Simulation summary

At the vdW-DF-C09 level, NaLiMnI4 (space group I-4) shows a net magnetic moment μ of 0.7 μB per atom. At the DFT-r2SCAN level, Fe2MoMn (space group Immm) (remark: doubtful) shows a net magnetic moment μ of 1.5 μB per atom. At the BEEF-vdW level, RhCoAl2 (space group P4/mmm) shows a net magnetic moment μ of 0.0 μB per atom. According to DFT-HSE06, the (100) surface of Sc4FeCo3 (space group I4/mmm) (6.5 Å film) has a net magnetic moment μ of 0.4 μB per atom. According to DFT-HSE06, a film, in (10-10) orientation, of KCoCl3 (about 12 Å thick (on the ordered crystal's own axes)) has a net magnetic moment μ of 0.6 μB per atom. At the DFT (LDA) level, the (100) face of CoNi2Zn (space group I4/mmm) (3.5 Å film) shows a net magnetic moment μ of 0.6 μB per atom. At the DFT-r2SCAN level, the (11-20) face of CoPd3Ni3 (space group R3m) (6.5 Å film) shows a net magnetic moment μ of 0.8 μB per atom. At the DFT-PBEsol level, RuCo4Cu4 (space group I4/mmm) shows a net magnetic moment μ of 0.9 μB per atom. At the DFT-HSE06 level, the (11-20) face of MnFePdNi (space group P3m1) (7.7 Å film) shows a net magnetic moment μ of 2.0 μB per atom. According to DFT-HSE06, the (101) surface of Ru4FeIr4 (space group I4/mmm) (3.4 Å film) has a net magnetic moment μ of 1.0 μB per atom. According to DFT-HSE06, ε-HFeO2 has a net magnetic moment μ of 1.2 μB per atom. At the DFT-r2SCAN level, the (001) face of rock-salt PuSb (9.2 Å film) shows a net magnetic moment μ of 2.5 μB per atom. According to r2SCAN+rVV10, PbMnBr4 (space group P2/m) has a net magnetic moment μ of 0.8 μB per atom. According to DFT-PBEsol, L21 ErAu2In has a net magnetic moment μ of 0.6 μB per atom. At the AM05 level, the (110) face of LaTa2Fe3 (space group P4/mmm) (8.6 Å film) shows a net magnetic moment μ of 0.4 μB per atom. At the DFT-r2SCAN level, Tl2InTiCl6 (space group R-3) shows a net magnetic moment μ of 0.1 μB per atom.